Simulation summary

Calculations on La2Ni4AlP3 (P-4m2) with HSE06 yield a DOS within ~0.4 eV of E_F of 0.371 states/eV per atom.
With r2SCAN, we obtain for Ga replacing Sn (4-fold site) in Au2AgSn4 (R-3m, rhombohedral) (dopant: Ga, 6.25%) a lattice parameter a of 4.528 Å, a length of lattice vector c of 28.05 Å, a doped-site bond distance d_avg, averaged over the 4 nearest neighbours of 2.685 Å and a ΔV_atom/V_atom of -1.362 %.
With PBEsol, we obtain for the (001) KHfO3 surface (C2/c, monoclinic) (d_slab = 8.3 Å) a specific surface energy of 0.98 J/m^2.
Calculations on Pb replacing Si in high-pressure clinoenstatite (magnesium metasilicate) (1/8 substitution) with DD-RSH-CAM yield a calculated largest spacing between adjacent energy levels near the Fermi level of 6.864 eV and a calculated occupied-unoccupied gap of 6.864 eV. When undoped MgSiO3 (enstatite, Pbca) is measured, the band gap is 8.8 eV (300 K, normal-incidence specular reflectance).
With r2SCAN, we obtain for As replacing S in stannite Ag2CdSnS4 (1/16 substitution) a substitutional energy of 1.57 eV.
With BEEF-vdW, we obtain for a neutral Ti antisite on the Ru site in Ti2RuPt5 (Pbam, orthorhombic) (supercell size: 32 atoms) a DOS within ~0.4 eV of E_F of 0.595 states/eV per atom.
Calculations on the (101) Pt4NiAu surface (P4/mmm, tetragonal) (d_slab = 10.7 Å) with mBEEF (remark: doubtful: it includes the strain energy of another functional's geometry) yield a specific surface energy of 1.46 J/m^2.
Calculations on DyAu2Al2 (P4/nmm) with PBEsol yield a lattice parameter a of 4.310 Å, a length of lattice vector c of 10.44 Å, a ρ of 10.45 g/cc, an average nearest-neighbor distance of 2.663 Å and a minimum distance between any two atoms of 2.455 Å.
With HSE06, we obtain for a neutral Pd-site vacancy in Ba2Sr2Pd (P4/mmm, tetragonal) (vs. pure elements, 30 atoms/cell) (remark: doubtful: it includes the strain energy of another functional's geometry) a defect formation energy of 1.43 eV.
With HSE06, we obtain for PtCu (Pmc21) a DOS within ~0.4 eV of E_F of 0.444 states/eV per atom.
With rVV10, we obtain for a neutral Se vacancy (site 2 of 2) in AsSeS (P1) (36-atom cell, from the pure elements) a defect formation energy of 0.17 eV.
Calculations on Be2GeSiAsP3 (P1, triclinic) with HSE06 yield an E_mix (ref. Be2GeSiP4 and Be2GeSiAs4, both I-4) of 3.850 meV atom⁻¹.
With MACE-MPA-0 (machine-learned potential), we obtain for TiTe4 (P4/mcc, tetragonal) a C44 of 17.30 GPa, a ν (Hill average) of 0.223, a longitudinal wave velocity of the polycrystalline aggregate of 3.186 km/s, a v_t (polycrystal) of 1.903 km/s and a Debye temperature Θ_D from the average sound velocity of 202.2 K.
With HSE06, we obtain for Ti2Sn (P63/mmc, hexagonal) a DOS within ~0.4 eV of E_F of 0.432 states/eV per atom.
Calculations on NbRhAs (Pnma) with BEEF-vdW yield a DOS within ~0.4 eV of E_F of 0.723 states/eV per atom.
Calculations on F replacing C in Ti3C2As (P63/mmc, hexagonal) (1/16 substitution) with HSE06 yield a DOS within ~0.4 eV of E_F of 0.320 states/eV per atom.